1. ZnH2C4O4 (#15), mobile holes (h⁺): HSE06 + SOC (S²σ/τ)_max at T = 600 K 17 ×10¹⁰ W/(m K² s), (S²σ/τ)_max at T = 900 K 18 ×10¹⁰ W/(m K² s)
2. MgZn4S5 (#156), conduction electrons: HSE06 + SOC Seebeck coefficient S at T = 900 K and doping concentration 1e+18 cm⁻³ -435 μV/K, Seebeck coefficient S at T = 900 K and doping concentration 1e+19 cm⁻³ -243 μV/K, Seebeck coefficient S at T = 900 K and doping concentration 1e+20 cm⁻³ -94 μV/K
3. 4H-SiC (#186), sodium substituting for carbon, site 2b at 1/3 2/3 0.44: HSE (3+/2+) charge transition level above the VBM 1.15 eV, (3+/2+) charge transition level below the CBM 1.99 eV
4. WCo4Ni15 (P4/mmm): r²SCAN mean atoms-in-molecules (AIM) basin volume for W 13.0 Å^3, mean atoms-in-molecules (AIM) basin volume for Co 10.5 Å^3, mean atoms-in-molecules (AIM) basin volume for Ni 10.8 Å^3
5. Ga2AlAsTe3 (Cm): r²SCAN+rVV10 r.m.s. amplitude of vibration of gallium parallel to the a axis at 298 K 0.106 angstrom, RMS atomic displacement (Ga, b axis, 298 K) 0.110 angstrom, u_rms of Ga along c at 298 K 0.111 angstrom, r.m.s. amplitude of vibration of aluminum parallel to the a axis at 298 K 0.105 angstrom, RMS atomic displacement (Al, b axis, 298 K) 0.108 angstrom, u_rms of Al along c at 298 K 0.102 angstrom
6. Ti3Ir2Ga3 (P-62m): r²SCAN abs(CQ) for Ir 195 MHz, highest Ir NQR frequency 97.4 MHz
7. BaAu2SnSeS3 (#1): r²SCAN+rVV10 r.m.s. amplitude of vibration of barium parallel to the a axis at 298 K 0.153 angstrom, RMS atomic displacement (Ba, b axis, 298 K) 0.146 angstrom, u_rms of Ba along c at 298 K 0.156 angstrom, r.m.s. amplitude of vibration of gold parallel to the a axis at 298 K 0.137 angstrom, RMS atomic displacement (Au, b axis, 298 K) 0.138 angstrom, u_rms of Au along c at 298 K 0.138 angstrom
8. Sr2Cu2ZnO2Se2 (#139): HSE06 + SOC Seebeck coefficient S of the undoped material at 900 K -730 μV/K